First-principles data

## a free-standing (-111) film of 6 cation layers cut from monoclinic (P21/c) HfO2, bare, doped with 2 In for Hf and 1 O vacancy per 44 Å² cell, dopants in the middle layers
one-shot HSE06 on r2SCAN+rVV10 orbitals and geometries results
remark: not checked against measurements
solution energy (taking up bixbyite In2O3 and giving off monoclinic HfO2): 1.011 eV per In